Computed values

- La4PtZn3 (P4/mmm, No. 123), neutral lanthanum-on-zinc antisite defect (14-fold site), 32 atoms/cell: HSE density of electronic states g(E) within roughly 0.4 eV on either side of the Fermi level 0.700 states/eV per atom
- Y5GaSe4 (I4/m, No. 87): r²SCAN density of electronic states g(E) within roughly 0.4 eV on either side of the Fermi level 0.321 states/eV per atom
- AgCuSnTe3 (P2_1/m, No. 11), neutral vacancy on the copper sublattice, 24 atoms/cell: GGA-PBEsol density of electronic states g(E) within roughly 0.4 eV on either side of the Fermi level 0.471 states/eV per atom
- ZrCuGeAs (P4/nmm, No. 129), silicon on the germanium site, 12.5% Si doping: r2SCAN+D3(BJ) density of electronic states g(E) within roughly 0.4 eV on either side of the Fermi level 0.155 states/eV per atom
- YbPdIr (Imma, No. 74): HSE density of electronic states g(E) within roughly 0.4 eV on either side of the Fermi level 0.323 states/eV per atom
- cubic ZrN, palladium on the zirconium site, 1/16 substitution: GGA-PBEsol density of electronic states g(E) within roughly 0.4 eV on either side of the Fermi level 0.319 states/eV per atom
- HfPtSi2 (Pmn2_1, No. 31), neutral hafnium-on-platinum antisite defect, 32 atoms/cell: GGA-PBEsol density of electronic states g(E) within roughly 0.4 eV on either side of the Fermi level 0.347 states/eV per atom
- alpha-Ti3AlC2, antimony on the aluminum site, 1/8 substitution: GGA-PBEsol density of electronic states g(E) within roughly 0.4 eV on either side of the Fermi level 0.308 states/eV per atom
- RhCo2Ni (P4mm), neutral Co-on-Ni antisite, 32-atom cell: GGA-PBEsol density of electronic states g(E) within roughly 0.4 eV on either side of the Fermi level 1.318 states/eV per atom, spin polarisation in the vicinity of the Fermi level -30.95 %, total magnetization of the cell 37.41 Bohr magnetons, largest local magnetic moment (spin contribution) 1.777 Bohr magnetons
- CoSi4 (I4/mmm), Ni substituting for Co, 1 in 5: GGA-PBEsol density of electronic states g(E) within roughly 0.4 eV on either side of the Fermi level 0.307 states/eV per atom
- Hf4NbMoC6 (Amm2, No. 38): r2SCAN+SOC density of electronic states g(E) within roughly 0.4 eV on either side of the Fermi level 0.412 states/eV per atom
- ScGeSe (P4/nmm, No. 129), yttrium on the scandium site, 12.5% Y doping: v2-sregTM (remark: doubtful) density of electronic states g(E) within roughly 0.4 eV on either side of the Fermi level 0.359 states/eV per atom
- Ti4GaC3 MAX phase: mBEEF density of electronic states g(E) within roughly 0.4 eV on either side of the Fermi level 0.246 states/eV per atom
- Si5CGe4 (Cm, No. 8), manganese on the silicon site (site 4 of 5), 1/20 substitution: HSE density of electronic states g(E) within roughly 0.4 eV on either side of the Fermi level 0.050 states/eV per atom, spin polarisation in the vicinity of the Fermi level 51.99 %, total magnetization of the cell 3.111 Bohr magnetons, largest local magnetic moment (spin contribution) 3.349 Bohr magnetons
- U2N3 (P-3m1, No. 164): r²SCAN density of electronic states g(E) within roughly 0.4 eV on either side of the Fermi level 0.635 states/eV per atom, spin polarisation in the vicinity of the Fermi level 97.46 %, largest local magnetic moment (spin contribution) 1.252 Bohr magnetons
- Mg2PdGa8 (P4/mmm), neutral Ga vacancy (site 3 of 3), 33-atom cell: GGA-PBEsol density of electronic states g(E) within roughly 0.4 eV on either side of the Fermi level 0.363 states/eV per atom
- 1T-TiSe2 (P-3m1), O substituting for Se, 1 in 18: HSE06+D3(BJ) (remark: doubtful: the average over energy may be far from the value at the Fermi level itself, and can even change the other way) density of electronic states g(E) within roughly 0.4 eV on either side of the Fermi level 0.115 states/eV per atom
- CoNiGe4 (Fmmm, No. 69), neutral vacancy on the nickel sublattice, 24 atoms/cell: GGA-PBEsol density of electronic states g(E) within roughly 0.4 eV on either side of the Fermi level 0.417 states/eV per atom
- Hf6CoGa2 (P-62m, No. 189), molybdenum on the hafnium site (13-fold site), 16.7% Mo doping: r²SCAN density of electronic states g(E) within roughly 0.4 eV on either side of the Fermi level 0.896 states/eV per atom
- Y3Pt2Ni (P21/m), neutral Pt-on-Ni antisite, 24-atom cell: HSE density of electronic states g(E) within roughly 0.4 eV on either side of the Fermi level 0.520 states/eV per atom
- Zr3Pd5 (P4/mmm): HISS density of electronic states g(E) within roughly 0.4 eV on either side of the Fermi level 0.395 states/eV per atom
- LaPdGeP (P4/nmm, No. 129), neutral vacancy on the lanthanum sublattice, 32 atoms/cell: GGA-PBEsol density of electronic states g(E) within roughly 0.4 eV on either side of the Fermi level 0.517 states/eV per atom
- HfOsAs (P31m, No. 157): HSE12s density of electronic states g(E) within roughly 0.4 eV on either side of the Fermi level 0.371 states/eV per atom
- Y2NiPd7P4 (C2, No. 5), middle impurity pair: HSE density of electronic states g(E) within roughly 0.4 eV on either side of the Fermi level 0.299 states/eV per atom
- 2H-TaSe2 (P6_3/mmc, No. 194), lead on the tantalum site, 5.56% Pb doping: optB88-vdW (remark: doubtful: the cells may differ in a second way, such as a distortion that only some of them made, so their differences needn't come from the stated change) density of electronic states g(E) within roughly 0.4 eV on either side of the Fermi level 0.600 states/eV per atom
- ErFe2Si2 (I4/mmm, No. 139): TM density of electronic states g(E) within roughly 0.4 eV on either side of the Fermi level 1.430 states/eV per atom, spin polarisation in the vicinity of the Fermi level -66.44 %, largest local magnetic moment (spin contribution) 2.653 Bohr magnetons
- Ca2Ir4ZnGa3 (P-4m2, No. 115): GGA-PBEsol density of electronic states g(E) within roughly 0.4 eV on either side of the Fermi level 0.388 states/eV per atom
- MgNi2P2 (I4/mmm, No. 139), manganese on the nickel site, 1/10 substitution: HSE density of electronic states g(E) within roughly 0.4 eV on either side of the Fermi level 0.306 states/eV per atom
- rhombohedral perovskite LaCuO3, lutetium on the lanthanum site, 1/8 substitution: MS1 density of electronic states g(E) within roughly 0.4 eV on either side of the Fermi level 0.244 states/eV per atom
- AgCuIn4 (Fmmm, No. 69), neutral vacancy on the copper sublattice, 24 atoms/cell: AM05 density of electronic states g(E) within roughly 0.4 eV on either side of the Fermi level 0.391 states/eV per atom
- TaNb3Ni4Pt4 (Pmm2, No. 25): MS-PBEl density of electronic states g(E) within roughly 0.4 eV on either side of the Fermi level 0.654 states/eV per atom
- Ni2CuAl (I4/mmm), Ge substituting for Al, 1 in 8: r2SCAN+SOC density of electronic states g(E) within roughly 0.4 eV on either side of the Fermi level 0.381 states/eV per atom